Simulation summary

Within GGA-PBEsol, ordered AgScS₁.₅Se₀.₅ in C2 (-1% (001) biaxial strain) (remark: without LO-TO splitting) is found to have a highest-frequency Γ mode without LO–TO splitting of 354 cm-1.
Within PET-OMAD-S (machine-learned potential), MgPtSn in F-43m is found to have a Hill shear modulus of 29.50 GPa, a polycrystalline Young's modulus (Hill) of 80.16 GPa, a C11 of 131.7 GPa, a C12 of 75.96 GPa, a C44 of 30.63 GPa and a VRH Poisson's ratio of 0.359.
ZnSr₂Te₂F₂ in P-4m2 was studied in WC, where its volume per atom equals 23.4 A^3/atom.
Within SevenNet-0 (machine-learned potential), the Au-Ni-Ag-In compound Au₂Ni₃AgIn₂ in C222 is found to have a formation energy of -0.03 eV/atom.
Within GGA-PBEsol, ScHfIrAg in F-43m (on the lattice of ScHfIrRh) is found to have an EPC constant λ of 0.649 and an electron mean free path at room temperature of 3.301 nm.
Within r²SCAN+D3(BJ), Sr₂BaSiO₅ in Fmmm is found to have a mean electronic dielectric constant ε∞ of 3.383 and a directionally averaged long-wavelength refractive index of 1.839.
VMo in P4/nmm was studied in MACE-MPA-0 (machine-learned potential), where its volume per atom equals 14.7 A^3/atom.
TlBiS2 in R-3m (at 1 GPa) was studied in WC, where its calculated VBM–CBM gap equals 0.30 eV. As measured, TlBiS2 (R-3m) at ambient pressure has a band gap of 0.4 eV.
wurtzite magnesium selenide was studied in r²SCAN, where its transverse elastic wave velocity in the polycrystal equals 2.319 km s⁻¹ and its elastic Debye temperature θD equals 261.2 K.
tantalum titanium carbide (TaTi₃C₂) in Pm was studied in GGA-PBEsol (remark: without LO-TO splitting), where its highest-frequency Γ mode without LO–TO splitting equals 696 cm-1.
ordered Sr₀.₅Ca₀.₅O in P4/mmm (6 GPa) was studied in GGA-PBEsol, where its calculated VBM–CBM gap equals 3.13 eV.
Within PET-OMAD-S+D3(BJ) (machine-learned potential), Cs₄HCl₂Br in P2/m is found to have a formation energy of -1.63 eV/atom.